{"formula": "Cu3Au2Ba", "sg": "#191", "xc": "r2SCAN", "resistivity from phonons at 300 K (in the basal plane) [μΩ cm]": 27.93, "resistivity from phonons at 300 K (along c) [μΩ cm]": 9.600, "electron-phonon coupling constant λ": 0.414, "electrons' mean free path at 300 K [nm]": 8.487}
{"formula": "AuPtW", "sg": "#107", "case": "keeping the WPtNi lattice", "xc": "PBEsol", "resistivity from phonons at 300 K (in the basal plane) [μΩ cm]": 6.757, "resistivity from phonons at 300 K (along c) [μΩ cm]": 8.800, "electron-phonon coupling constant λ": 0.264, "electrons' mean free path at 300 K [nm]": 13.50}
{"formula": "Au", "case": "under uniaxial strain of +0.75% in the [111] direction", "xc": "r2SCAN", "remark": "doubtful: the cell may not be fully relaxed", "resistivity from phonons at 300 K (in the basal plane) [μΩ cm]": 2.837, "resistivity from phonons at 300 K (along c) [μΩ cm]": 2.946, "electron-phonon coupling constant λ": 0.210, "electrons' mean free path at 300 K [nm]": 30.75, "measured": "unstrained Au (Fm-3m): electron–phonon coupling constant = 0.13 (femtosecond pump-probe reflectivity); unstrained Au (fcc, Fm-3m): resistivity = 2.35 μΩ cm (293 K)"}
{"formula": "BaIrNiCu", "sg": "R3m", "xc": "r2SCAN", "resistivity from phonons at 300 K (in the basal plane) [μΩ cm]": 16.93, "resistivity from phonons at 300 K (along c) [μΩ cm]": 63.77, "electron-phonon coupling constant λ": 0.261, "electrons' mean free path at 300 K [nm]": 16.10}
{"formula": "WRhCu2", "sg": "P4/mmm", "xc": "r2SCAN", "resistivity from phonons at 300 K (in the basal plane) [μΩ cm]": 32.48, "resistivity from phonons at 300 K (along c) [μΩ cm]": 76.99, "electron-phonon coupling constant λ": 0.877, "electrons' mean free path at 300 K [nm]": 1.968}
{"formula": "TiMoCu", "sg": "P4/nmm", "xc": "r2SCAN", "resistivity from phonons at 300 K (in the basal plane) [μΩ cm]": 11.01, "resistivity from phonons at 300 K (along c) [μΩ cm]": 20.43, "electron-phonon coupling constant λ": 0.262, "electrons' mean free path at 300 K [nm]": 9.881}
{"formula": "CuNiLaSi", "sg": "#187", "case": "keeping the SrNiCuSi lattice", "xc": "PBEsol", "resistivity from phonons at 300 K (in the basal plane) [μΩ cm]": 37.58, "resistivity from phonons at 300 K (along c) [μΩ cm]": 134.2, "electron-phonon coupling constant λ": 0.793, "electrons' mean free path at 300 K [nm]": 3.204}
{"formula": "Nb2MoSi2", "sg": "#127", "xc": "r2SCAN", "resistivity from phonons at 300 K (in the basal plane) [μΩ cm]": 36.38, "resistivity from phonons at 300 K (along c) [μΩ cm]": 55.09, "electron-phonon coupling constant λ": 0.527, "electrons' mean free path at 300 K [nm]": 3.954}
{"formula": "ZrSi2", "sg": "#180", "xc": "r2SCAN", "resistivity from phonons at 300 K (in the basal plane) [μΩ cm]": 23.36, "resistivity from phonons at 300 K (along c) [μΩ cm]": 32.63, "electron-phonon coupling constant λ": 0.534, "electrons' mean free path at 300 K [nm]": 5.658, "measured": "ZrSi2 (Cmcm): resistivity = 35 μΩ cm; ZrSi2 (phase not stated): resistivity = 35 μΩ cm (single crystal, high-purity bulk)"}
{"formula": "SnAg2Au2Sb", "sg": "#160", "xc": "r2SCAN", "resistivity from phonons at 300 K (in the basal plane) [μΩ cm]": 29.38, "resistivity from phonons at 300 K (along c) [μΩ cm]": 24.80, "electron-phonon coupling constant λ": 0.788, "electrons' mean free path at 300 K [nm]": 5.359}
{"formula": "Zn2Ag2MgSr", "sg": "#164", "xc": "r2SCAN", "resistivity from phonons at 300 K (in the basal plane) [μΩ cm]": 7.851, "resistivity from phonons at 300 K (along c) [μΩ cm]": 29.78, "electron-phonon coupling constant λ": 0.380, "electrons' mean free path at 300 K [nm]": 12.41}
{"formula": "CaLaTeSe", "sg": "R3m", "xc": "r2SCAN", "resistivity from phonons at 300 K (in the basal plane) [μΩ cm]": 51.62, "resistivity from phonons at 300 K (along c) [μΩ cm]": 65.90, "electron-phonon coupling constant λ": 0.466, "electrons' mean free path at 300 K [nm]": 4.281}
{"formula": "Ni2Ir3La", "sg": "#191", "xc": "r2SCAN", "resistivity from phonons at 300 K (in the basal plane) [μΩ cm]": 23.76, "resistivity from phonons at 300 K (along c) [μΩ cm]": 26.48, "electron-phonon coupling constant λ": 0.479, "electrons' mean free path at 300 K [nm]": 4.232}
{"formula": "CuAuPt2", "sg": "#99", "xc": "r2SCAN", "resistivity from phonons at 300 K (in the basal plane) [μΩ cm]": 6.903, "resistivity from phonons at 300 K (along c) [μΩ cm]": 8.618, "electron-phonon coupling constant λ": 0.248, "electrons' mean free path at 300 K [nm]": 14.09}
{"formula": "NbTaZr", "sg": "#107", "xc": "r2SCAN", "resistivity from phonons at 300 K (in the basal plane) [μΩ cm]": 39.15, "resistivity from phonons at 300 K (along c) [μΩ cm]": 68.79, "electron-phonon coupling constant λ": 1.301, "electrons' mean free path at 300 K [nm]": 1.892}
{"formula": "TaAu3", "sg": "P63/mmc", "case": "on the lattice of TaRh3", "xc": "r2SCAN", "resistivity from phonons at 300 K (in the basal plane) [μΩ cm]": 51.27, "resistivity from phonons at 300 K (along c) [μΩ cm]": 56.64, "electron-phonon coupling constant λ": 0.658, "electrons' mean free path at 300 K [nm]": 5.491}
{"formula": "Ru5Cu", "sg": "P-62m", "case": "on the lattice of Ru5Pt", "xc": "r2SCAN", "resistivity from phonons at 300 K (in the basal plane) [μΩ cm]": 37.73, "resistivity from phonons at 300 K (along c) [μΩ cm]": 28.97, "electron-phonon coupling constant λ": 0.517, "electrons' mean free path at 300 K [nm]": 3.515}
{"formula": "AlAuNiZr", "sg": "#164", "xc": "r2SCAN", "resistivity from phonons at 300 K (in the basal plane) [μΩ cm]": 29.88, "resistivity from phonons at 300 K (along c) [μΩ cm]": 79.72, "electron-phonon coupling constant λ": 0.325, "electrons' mean free path at 300 K [nm]": 6.276}
{"formula": "SnIn2CuSr", "sg": "#107", "case": "keeping the SrAgIn2Sn lattice", "xc": "PBEsol", "resistivity from phonons at 300 K (in the basal plane) [μΩ cm]": 10.79, "resistivity from phonons at 300 K (along c) [μΩ cm]": 45.35, "electron-phonon coupling constant λ": 0.223, "electrons' mean free path at 300 K [nm]": 19.35}
{"formula": "AlZr6C", "sg": "#148", "case": "keeping the Zr6AlO lattice", "xc": "PBEsol", "resistivity from phonons at 300 K (in the basal plane) [μΩ cm]": 112.0, "resistivity from phonons at 300 K (along c) [μΩ cm]": 105.0, "electron-phonon coupling constant λ": 0.745, "electrons' mean free path at 300 K [nm]": 1.647}
{"formula": "MoTa2W3", "sg": "P4/mmm", "xc": "r2SCAN", "resistivity from phonons at 300 K (in the basal plane) [μΩ cm]": 4.426, "resistivity from phonons at 300 K (along c) [μΩ cm]": 5.411, "electron-phonon coupling constant λ": 0.213, "electrons' mean free path at 300 K [nm]": 21.65}
{"formula": "Cu2Au2ZrScMg2", "sg": "#115", "case": "keeping the Mg2ScZrAu2Ag2 lattice", "xc": "PBEsol", "resistivity from phonons at 300 K (in the basal plane) [μΩ cm]": 38.37, "resistivity from phonons at 300 K (along c) [μΩ cm]": 32.58, "electron-phonon coupling constant λ": 0.660, "electrons' mean free path at 300 K [nm]": 3.666}
{"formula": "CaZrP", "sg": "P4/nmm", "xc": "r2SCAN", "resistivity from phonons at 300 K (in the basal plane) [μΩ cm]": 12.98, "resistivity from phonons at 300 K (along c) [μΩ cm]": 213.8, "electron-phonon coupling constant λ": 0.165, "electrons' mean free path at 300 K [nm]": 19.24}
{"formula": "Lu4CS3", "sg": "#139", "xc": "r2SCAN", "resistivity from phonons at 300 K (in the basal plane) [μΩ cm]": 21.61, "resistivity from phonons at 300 K (along c) [μΩ cm]": 28.82, "electron-phonon coupling constant λ": 0.461, "electrons' mean free path at 300 K [nm]": 7.016}